First-principles data

PBEsol on HSE06 geometries predicts that the model's only Hf atom bonded to five O in the amorphous HfO2 in a stack of a-HfO2-coated a-InGaZn4O7 (remark: atoms' shifts narrowly missed their lab check; one small model of the interface; the frozen core made Hf's shifts 21% too large in test molecules) has an initial-state contribution to the Hf 4f binding-energy shift, measured from the mean line inside amorphous HfO2 of -0.33 eV.
PBEsol on r2SCAN geometries predicts that the model's only Hf atom bonded to five O in the amorphous HfO2 in a stack of amorphous HfO2 sandwiched between two Ru(0001) electrodes (remark: atoms' shifts narrowly missed their lab check; one small model of the interface; the stack has a lower, rebuilt form; the shift's zero is unsure by a few tenths of an eV; the frozen core made Hf's shifts 21% too large in test molecules) has an initial-state Hf 4f binding-energy shift (relative to the mean line 3 to 5.5 Å from the metal in the amorphous HfO2) of -0.09 eV.
PBEsol on r2SCAN geometries predicts that the model's only Hf atom bonded to five O and one Pt in the amorphous HfO2 in a stack of amorphous HfO2 sandwiched between two Pt(111) electrodes (remark: atoms' shifts narrowly missed their lab check; one small model of the interface; the stack has a lower, rebuilt form; the shift's zero is unsure by a few tenths of an eV; the frozen core made Hf's shifts 21% too large in test molecules) has an initial-state Hf 4f binding-energy shift (relative to the mean line 3 to 5.5 Å from the metal in the amorphous HfO2) of 0.34 eV.